Simulation summary

Zn2MnO3 (Pmc21) (partner: Pt(111), face: (1 0 0)) was studied in a learned potential, on a structure that it relaxed and DFT didn't, where its work of adhesion to Pt(111) by a learned potential, on a structure that it relaxed and DFT didn't equals 1.80 J/m², its wetting ratio with Pt(111) by a learned potential, on a structure that it relaxed and DFT didn't equals 0.41 and its energy of the interface with Pt(111) by a learned potential, on a structure that it relaxed and DFT didn't equals 2.62 J/m². an Au$_{3}$Sr gate electrode on ZrO$_{2}$ was studied in r2SCAN with HSE06 band edges (remark: a learned potential made the glass; doubtful), where its hole barrier equals 4.15 eV. Within r2SCAN+rVV10 with HSE06 band edges, a cubic NaCl (100)/tetragonal SrZnF$_{4}$ (001) junction is found to have a valence offset (film less substrate) of 1.92 eV and a conduction offset (film less substrate) of 0.950 eV. Within r2SCAN+rVV10 with HSE06 band edges, orthorhombic V$_{3}$B$_{4}$ (001)/cubic CdF$_{2}$ (110) (remark: this method failed a lab check: a barrier's change between two metals on one substrate) is found to have an electron barrier of 0.185 eV and a hole barrier of 5.04 eV. Bi on InAs (100) was studied in r2SCAN meta-GGA, where its interface energy equals 0.556 J/m². a vertical WSe$_{2}$/ZrSe$_{2}$ heterostructure of monolayers was studied in r2SCAN+rVV10 with HSE06 band edges, where its electron barrier from the lower sheet into the upper equals 1.35 eV. Al$_{3}$Nb$_{2}$Hf$_{3}$N (P6$_{3}$/mcm, hexagonal) was studied in r2SCAN meta-GGA, where its energy of formation equals -0.78 eV per atom. Within r2SCAN+rVV10, hexagonal Mg (0001) on top of tetragonal NbP (103) is found to have a work of separation of 1.72 J/m², a shortest distance across of 2.45 Å and a contact potential of -1.15 eV.